Calculated properties

crystal & space group & system & theory & result \\
\hline
CuAs$_2$O$_6$(100) & No. 15 & terminated by a half-occupied layer of Cu over O & r2SCAN meta-GGA & out-of-plane displacement of outer copper atoms (positive away from the slab centre) -0.80 angstrom \\
SiB3 & Imma & (110) surface, ending in half a plane of B over Si and 2 B & r2SCAN meta-GGA & out-of-plane displacement of outer boron atoms (positive away from the slab centre) -0.13 angstrom \\
cubic ZrN(110) & - & terminated by a half-occupied layer of ZrN over ZrN & r2SCAN meta-GGA & out-of-plane displacement of outer zirconium atoms (positive away from the slab centre) -0.24 angstrom; out-of-plane displacement of outer nitrogen atoms (positive away from the slab centre) -0.10 angstrom \\
Mg$_2$TaN$_3$(010) & No. 36 & terminated by Mg$_2$TaN$_3$ over Mg$_2$TaN$_3$ & r2SCAN meta-GGA & out-of-plane displacement of outer nitrogen atoms (positive away from the slab centre) -0.08 angstrom; out-of-plane displacement of outer tantalum atoms (positive away from the slab centre) 0.06 angstrom; out-of-plane displacement of outer magnesium atoms (positive away from the slab centre) -0.29 angstrom \\
Er$_3$CuSnS$_7$(11$\bar{2}$0) & No. 173 & terminated by Er over Er and 3 S & r2SCAN meta-GGA & out-of-plane displacement of outer erbium atoms (positive away from the slab centre) -0.65 angstrom \\
ZrVAl(001) & No. 74 & terminated by a half-occupied layer of V over Zr & r2SCAN meta-GGA & out-of-plane displacement of outer vanadium atoms (positive away from the slab centre) -0.16 angstrom \\
SrCuP(0001) & No. 194 & terminated by a half-occupied layer of Sr over CuP & r2SCAN meta-GGA & out-of-plane displacement of outer strontium atoms (positive away from the slab centre) -0.30 angstrom \\
SrGa$_2$Sb$_2$(10$\bar{1}$4) & No. 166 & terminated by Ga over SrSb$_2$ & r²SCAN+rVV10 & out-of-plane displacement of outer gallium atoms (positive away from the slab centre) -1.30 angstrom \\
Gd$_2$Re$_3$B$_6$(11$\bar{1}$) & No. 15 & terminated by B over Gd & r2SCAN meta-GGA & out-of-plane displacement of outer boron atoms (positive away from the slab centre) -0.20 angstrom \\
HfNi$_3$(10$\bar{1}$1) & No. 166 & terminated by a half-occupied layer of Ni over 2 Ni and Ni & r2SCAN meta-GGA & out-of-plane displacement of outer nickel atoms (positive away from the slab centre) -0.18 angstrom \\
CuZrF$_6$(010) & No. 2 & terminated by F over 2 F & r2SCAN meta-GGA & out-of-plane displacement of outer fluorine atoms (positive away from the slab centre) -0.04 angstrom \\
Y$_2$Ni$_2$In(110) & No. 127 & terminated by a half-occupied layer of In over Y & r2SCAN meta-GGA & out-of-plane displacement of outer indium atoms (positive away from the slab centre) -0.13 angstrom \\